DFT results

crystal	space group	case	functional	remark	result
Cr1 Hf1 P1	Pnma	(001)-oriented surface, thickness t = 11.2 Å	vdW-DF-cx	-	work function Φ 3.67 eV
YLu2Sc3Pd6	Immm	-	PET-MAD-S 1.6 (machine-learned potential)	-	atomic volume 19.2 Å^3/atom
Ni1 P2 W1	P63/mmc	(10-10)-oriented surface, thickness t = 5.7 Å	r²SCAN+rVV10	-	density of states within about 0.2 eV of the Fermi energy 0.621 states/eV per atom
MgAu8Al2	P-1	neutral Al vacancy, 33-atom cell	HSE06	-	density of states within about 0.4 eV of the Fermi energy 0.235 states/eV per atom
Mo3 Ti1	Fm-3m	Sc replacing Ti, 1/8 substitution	r²SCAN+SOC	-	substitutional energy 1.12 eV
As1 Cs2 K2 Mg4 Sb3	I4mm	-	r2SCAN	-	atomic volume 33.7 Å^3/atom
Pd3NiSn6	P21/c	-	optPBE-vdW	-	density of states within about 0.4 eV of the Fermi energy 0.434 states/eV per atom
Hf2 In5	P4/mbm	(100)-oriented surface, thickness t = 10.2 Å	r²SCAN+SOC	-	work function Φ 3.84 eV
Ti5In2Sb	I4/mmm	neutral Sb-on-Ti antisite (next to 4 In, 2 Sb and 6 Ti), 32-atom cell, from the pure elements	PBEsol	-	formation enthalpy 0.93 eV
Ru4 Ti3 W1	R-3m	neutral Ru vacancy (next to 7 Ti and 1 W), 32-atom cell, chemical potentials of the pure elements	optPBE-vdW	doubtful: it includes the strain energy of another functional's geometry	formation enthalpy 1.45 eV
Cu1 S1 Tl1	P4/nmm	2D sheet, 2 layers thick	LDA	-	cleavage energy Ecl 0.33 J m-2
Ca2 La1 N4 Ta1	Pmn21	neutral N vacancy (site 2 of 3), 32-atom cell, chemical potentials of the pure elements	SevenNet-0 (machine-learned potential)	doubtful: it relaxed to a cell whose proportions differ from the given one's by over 8%	formation enthalpy 3.58 eV
Hf2 Te6 Ti1	P-3m1	neutral Ti vacancy, 36-atom simulation cell	r²SCAN+D3(BJ)	-	mean outward relaxation of the nearest neighbours around the defect -0.093 angstrom; largest displacement magnitude among host-lattice atoms 0.610 angstrom
Ni2 Pt1 Ru1 Si8	P-1	Co replacing Ni, 1/6 substitution	BEEF-vdW	doubtful: it includes the strain energy of another functional's geometry	substitutional energy -0.48 eV
Al3In5O12	Imm2	-	HSE06	-	atomic volume 11.6 Å^3/atom
Hf5 N6 Ti1	R32	Na replacing Hf (site 1 of 2), 1/20 substitution	r2SCAN	-	density of states within about 0.4 eV of the Fermi energy 0.256 states/eV per atom
Ca5 Mg1	P-6m2	-	LDA	-	density of states within about 0.4 eV of the Fermi energy 1.266 states/eV per atom
δ-chromium	-	Si at a substitutional site (14-fold site), 1/32 substitution	r²SCAN-L	doubtful: it includes the strain energy of another functional's geometry	substitutional energy -0.55 eV
Hf1 N2 U1	P4/mmm	-	HSE06	-	atomic volume 12.6 Å^3/atom
NaIBr3	P-1	-	GW (G0W0@r²SCAN)	-	computed lowest direct band-gap energy E_dir 3.362 eV
Au2 Cu1 Sc3	P4/mmm	(110)-oriented surface, thickness t = 7.0 Å	PBEsol	-	work function Φ 3.63 eV
TiMo5Ir2	P-4m2	neutral Ti vacancy, 32-atom cell, from the pure elements	PET-OMat-S (machine-learned potential)	-	formation enthalpy 3.25 eV
Bi2 Mg1 O6	P42/mnm	Te replacing Bi, 1/8 substitution	r2SCAN	-	lattice parameter a 4.832 angstrom; lattice parameter c 9.762 angstrom; average nearest-neighbor distance at the 6-coordinate dopant site 1.954 angstrom; ΔV_atom/V_atom -0.444 %
ordered InP0.5Sb0.5	Pm	neutral In vacancy (site 5 of 6), 24-atom simulation cell	HSE06	-	computed energy of the lowest unoccupied state relative to the highest occupied state 0.000 eV
Pb2 Sn1 Sr1 Te4	P4/mmm	-	HSE06	-	computed largest gap near EF 1.094 eV; computed energy of the lowest unoccupied state relative to the highest occupied state 1.094 eV
Ba1 Se3 Ta1	P63/mmc	K replacing Ba, 1/6 substitution	LDA	-	density of states within about 0.4 eV of the Fermi energy 0.301 states/eV per atom
Al5 Co2	P63/mmc	Pb replacing Co (12-fold site), 1/8 substitution	optB86b-vdW	doubtful: it includes the strain energy of another functional's geometry	substitutional energy 5.19 eV
Ba1 F8 Sn2 V1	P-1	(010)-oriented surface, thickness t = 11.0 Å	PBEsol	-	highest spin moment of any atom 2.195 Bohr magnetons
gamma-nickel orthosilicate	-	C replacing O, dopant: C, 12.5%	PBEsol+DMFT	-	maximum long-time d-shell magnetic moment in the paramagnetic phase 1.879 Bohr magnetons; largest instantaneous d-shell moment m_inst 1.911 Bohr magnetons
Sn2Ge3SeTe4	R3m	(11-20) surface, 6.4 Å film	rev-vdW-DF2	-	computed lowest direct band-gap energy E_dir 0.722 eV
Ag1 Cl6 Fr2 Sb1	Fm-3m	neutral Fr vacancy, 30-atom cell, chemical potentials of the pure elements	PBEsol	-	formation enthalpy 3.81 eV
Ca1 Cu4 Zn4	I4/m	(100)-oriented surface, thickness t = 8.2 Å	PBEsol	doubtful: the cells may differ in a second way, such as a distortion that only some of them made, so their differences needn't come from the stated change	γ_surf 0.77 J m-2